DFT results

| Formula | Space group | Case | Method | Remark | A_iso(¹⁷⁷Hf) [MHz] | Axial hyperfine constant b of hafnium-177 with A∥ = a + 2b [MHz] |
|---|---|---|---|---|---|---|
| HfSiO4 | I4_1/amd | substitutional B impurity at the Si site, charge +1, spin 1, about C2v symmetry, nucleus: Hf with 8 O at 2.05 to 2.32 Å, 2.32 Å from the atom with the most spin, mean of 2 alike | PBEsol on HSE06 geometries | a lower, rearranged state exists; another electronic state than HSE06's; the isotropic part lacks core polarization | -3.83 | 0.84 |